Calculated properties

With r2SCAN, we obtain for SrPt₂Ga₅ (space group Immm, orthorhombic) an elastic constant C44 of 39.0 GPa, an elastic constant C55 of 38.2 GPa and an elastic constant C66 of 49.1 GPa.
With r2SCAN, we obtain for La2SiO5 (space group P21/c) an elastic constant C11 of 167 GPa, an elastic constant C12 of 66.8 GPa, an elastic constant C13 of 68.9 GPa, an elastic constant C22 of 161 GPa, an elastic constant C23 of 62.6 GPa and an elastic constant C33 of 141 GPa.
Calculations on AgInZrS₄ (space group Imma, orthorhombic) with r2SCAN yield an elastic constant C44 of 28.8 GPa, an elastic constant C55 of 28.3 GPa and an elastic constant C66 of 10.5 GPa.
With r2SCAN, we obtain for La₂Pt₄Ga₃Al (space group P4̄m2, tetragonal) (remark: elastically unstable) an elastic constant C11 of 135 GPa, an elastic constant C12 of 98.9 GPa, an elastic constant C13 of 123 GPa, an elastic constant C33 of 163 GPa, an elastic constant C44 of 46.3 GPa and an elastic constant C66 of -25.9 GPa.
With r2SCAN, we obtain for CaPt₂Al (space group Pmmn, orthorhombic) an elastic constant C44 of 15.4 GPa, an elastic constant C55 of 18.6 GPa and an elastic constant C66 of 47.7 GPa.
With r²SCAN+rVV10, we obtain for indium oxychloride (space group Pmmn, orthorhombic) an elastic constant C11 of 137 GPa, an elastic constant C12 of 47.5 GPa, an elastic constant C13 of 16.1 GPa, an elastic constant C22 of 129 GPa, an elastic constant C23 of 14.7 GPa and an elastic constant C33 of 27.0 GPa.
Calculations on Nb₇S₁₂ (space group C2/m, monoclinic) with r²SCAN+rVV10 yield an elastic constant C46 of -0.1 GPa.
With r2SCAN, we obtain for YCuHfS₄ (space group Imma, orthorhombic) an elastic constant C11 of 136 GPa, an elastic constant C12 of 42.0 GPa, an elastic constant C13 of 54.1 GPa, an elastic constant C22 of 113 GPa, an elastic constant C23 of 57.0 GPa and an elastic constant C33 of 115 GPa.
Calculations on KPb2Cl5 (space group P21/c) with r²SCAN+rVV10 yield an elastic constant C11 of 49.9 GPa, an elastic constant C12 of 23.3 GPa, an elastic constant C13 of 23.8 GPa, an elastic constant C22 of 42.3 GPa, an elastic constant C23 of 17.8 GPa and an elastic constant C33 of 42.2 GPa.
Calculations on MgZrIn (space group Amm2, orthorhombic) with r2SCAN yield an elastic constant C44 of 59.3 GPa, an elastic constant C55 of 58.5 GPa and an elastic constant C66 of 75.9 GPa.
Calculations on Sc3O (space group R-3c) with r2SCAN yield an elastic constant C11 of 139 GPa, an elastic constant C12 of 78.9 GPa, an elastic constant C13 of 56.4 GPa, an elastic constant C33 of 175 GPa, an elastic constant C44 of 54.3 GPa and an elastic constant C14 of -7.4 GPa.
Calculations on Hf₃Ru₃Ge₂Si (space group P6̄2m, hexagonal) with r2SCAN yield an elastic constant C11 of 352 GPa, an elastic constant C12 of 134 GPa, an elastic constant C13 of 144 GPa, an elastic constant C33 of 307 GPa and an elastic constant C44 of 121 GPa.
Calculations on NiRh₄Zn₅ (space group P4/mmm, tetragonal) with r2SCAN yield an elastic constant C11 of 256 GPa, an elastic constant C12 of 158 GPa, an elastic constant C13 of 156 GPa, an elastic constant C33 of 262 GPa, an elastic constant C44 of 112 GPa and an elastic constant C66 of 115 GPa.
With r2SCAN, we obtain for Ag₃SiP₇ (space group P2₁/m, monoclinic) an elastic constant C46 of -11.3 GPa.
With r²SCAN+rVV10, we obtain for Au3TaTe4 (space group P-43m) an elastic constant C11 of 56.9 GPa, an elastic constant C12 of 20.1 GPa and an elastic constant C44 of 17.2 GPa.
Calculations on KScP2S6 (space group Fdd2) with r²SCAN+rVV10 (remark: elastically unstable) yield an elastic constant C11 of 13.5 GPa, an elastic constant C12 of 11.8 GPa, an elastic constant C13 of 17.2 GPa, an elastic constant C22 of 22.6 GPa, an elastic constant C23 of 14.4 GPa and an elastic constant C33 of 58.8 GPa.
With r2SCAN, we obtain for ZrTi₂O₆ (space group Cm, monoclinic) an elastic constant C44 of 50.1 GPa, an elastic constant C55 of 93.5 GPa, an elastic constant C66 of 40.9 GPa, an elastic constant C15 of 13.4 GPa, an elastic constant C25 of -18.2 GPa and an elastic constant C35 of -34.1 GPa.
With r²SCAN+rVV10, we obtain for PtVSe₄ (space group Cm, monoclinic) an elastic constant C46 of -5.6 GPa.
With r2SCAN, we obtain for Mg2NiIr3Ge4 (space group P-4m2) an elastic constant C11 of 165 GPa, an elastic constant C12 of 123 GPa, an elastic constant C13 of 132 GPa, an elastic constant C33 of 272 GPa, an elastic constant C44 of 32.3 GPa and an elastic constant C66 of 51.9 GPa.
Calculations on Cs₂NaFeF₆ (space group Fm3̄m, cubic) with r²SCAN+U yield an elastic constant C11 of 63.1 GPa, an elastic constant C12 of 32.3 GPa and an elastic constant C44 of 26.8 GPa.
Calculations on ZnScInF6 (space group P312) with r2SCAN yield an elastic constant C11 of 74.7 GPa, an elastic constant C12 of 45.1 GPa, an elastic constant C13 of 24.7 GPa, an elastic constant C33 of 32.7 GPa, an elastic constant C44 of 9.5 GPa and an elastic constant C15 of 3.6 GPa.
Calculations on gadolinium pyrosilicate (space group C2/m, monoclinic) with r2SCAN yield an elastic constant C44 of 70.6 GPa, an elastic constant C55 of 81.3 GPa, an elastic constant C66 of 46.9 GPa, an elastic constant C15 of -21.9 GPa, an elastic constant C25 of 41.6 GPa and an elastic constant C35 of 14.2 GPa.
With r2SCAN, we obtain for La₂IrGe (space group P2₁/m, monoclinic) an elastic constant C44 of 6.6 GPa, an elastic constant C55 of 19.0 GPa, an elastic constant C66 of 25.9 GPa, an elastic constant C15 of 8.3 GPa, an elastic constant C25 of 3.6 GPa and an elastic constant C35 of 7.4 GPa.
With r2SCAN, we obtain for Ta₂Pd₉Zn (space group P4/mmm, tetragonal) an elastic constant C11 of 292 GPa, an elastic constant C12 of 163 GPa, an elastic constant C13 of 158 GPa, an elastic constant C33 of 275 GPa, an elastic constant C44 of 108 GPa and an elastic constant C66 of 114 GPa.
With r²SCAN+rVV10, we obtain for C₆H₆N₄S₄ (space group C2/c, monoclinic) an elastic constant C44 of 15.0 GPa, an elastic constant C55 of 9.1 GPa, an elastic constant C66 of 10.3 GPa, an elastic constant C15 of -8.0 GPa, an elastic constant C25 of 4.3 GPa and an elastic constant C35 of -1.9 GPa.
Calculations on LaFeO₂(O₂) (space group P1̄, triclinic) with r²SCAN+U yield an elastic constant C45 of -15.4 GPa, an elastic constant C46 of 8.5 GPa and an elastic constant C56 of -6.8 GPa.
With r2SCAN, we obtain for Sc3Hf4ZrN8 (space group R-3m) an elastic constant C11 of 493 GPa, an elastic constant C12 of 124 GPa, an elastic constant C13 of 137 GPa, an elastic constant C33 of 474 GPa, an elastic constant C44 of 194 GPa and an elastic constant C14 of -17.8 GPa.
With r2SCAN, we obtain for SrAgAu2Al (space group I-4m2) an elastic constant C11 of 84.1 GPa, an elastic constant C12 of 62.9 GPa, an elastic constant C13 of 71.9 GPa, an elastic constant C33 of 117 GPa, an elastic constant C44 of 9.5 GPa and an elastic constant C66 of 18.0 GPa.
With r²SCAN+U, we obtain for CuCoF₆ (space group P1̄, triclinic) an elastic constant C45 of -3.6 GPa, an elastic constant C46 of -0.1 GPa and an elastic constant C56 of -27.7 GPa.
Calculations on Sr2CaIn2Sb4 (space group C2/m) with r²SCAN+rVV10 yield an elastic constant C46 of -1.6 GPa.
With r²SCAN+U, we obtain for CaVF4 (space group I41md) an elastic constant C11 of 170 GPa, an elastic constant C12 of 8.6 GPa, an elastic constant C13 of 68.9 GPa, an elastic constant C33 of 154 GPa, an elastic constant C44 of 26.6 GPa and an elastic constant C66 of 4.3 GPa.
With r2SCAN, we obtain for Sr2CaCu4O8 (space group Cmmm) (remark: elastically unstable) an elastic constant C11 of 290 GPa, an elastic constant C12 of 88.6 GPa, an elastic constant C13 of 102 GPa, an elastic constant C22 of 173 GPa, an elastic constant C23 of 47.0 GPa and an elastic constant C33 of 187 GPa.